Calculated properties

When the (110) surface of Sc2TiAs3 (I4/mmm) (5.3 Å film) is calculated with WC, the density of electronic states g(E) within roughly 0.2 eV on either side of the Fermi level is 0.429 states/eV per atom. We ran PBEsol on CdHgIn₈Sb₈Se₂ (Cm) and found that its CdIn₄Sb₄Se–HgIn₄Sb₄Se mixing energy (R3m endmembers as reference) is -0.666 meV/atom. When rhombohedral perovskite lanthanum chromium oxide is calculated with PBEsol+DMFT (remark: not the ground state), the largest lasting magnetic moment of any d shell in the paramagnetic regime is 2.884 μB and the instantaneous d-shell moment (maximum over sites) is 3.029 μB. We ran HISS on lead substituting for tin (4-fold site) in Ca₂Rh₄GaSn₃ (C222) (site fraction 1/9) and found that its density of electronic states g(E) within roughly 0.4 eV on either side of the Fermi level is 0.358 states/eV per atom. When the (100) surface of AlB2PAs2 (Imm2) (5.3 Å film) is calculated with PBEsol (remark: doubtful), the work function Φ is 5.30 eV. We ran LDA+SOC on a 2D sheet of SbSe₂ (C2/m) (2L) and found that its calculated lowest direct bandgap is 1.124 eV. When the (100) surface of ZrTaC2 (P4/nmm) (8.0 Å film) is calculated with PBEsol, the work function Φ is 3.60 eV. When NbCr₂W₂ (Cm) is calculated with PBEsol, the formation energy per atom is 0.07 eV atom⁻¹. When N substituting for C (next to 1 Si and 3 W) in NbWSi2C4 (P3m1) (1 in 16) is calculated with HSE06, the ΔE_sub is -1.66 eV. When a neutral manganese-on-tin antisite defect (8-fold site) in Mn₂Pd₇Sn₃ (I4/mmm) (24-atom simulation cell) is calculated with r2SCAN, the density of electronic states g(E) within roughly 0.4 eV on either side of the Fermi level is 0.416 states/eV per atom, the degree of spin polarisation around EF is -8.89 %, the total spin magnetic moment of the cell is 22.35 μB and the largest single-site spin moment (m_max) is 4.337 μB. When Nb substituting for Ta in TaSnPtS6 (P1) (1 in 4) is calculated with HSE06 (remark: doubtful: it includes the strain energy of another functional's geometry), the ΔE_sub is -0.84 eV. We ran PBEsol on MoNi14Ge (P4/mmm) and found that its density of electronic states g(E) within roughly 0.4 eV on either side of the Fermi level is 1.435 states/eV per atom and its largest single-site spin moment (m_max) is 0.559 μB.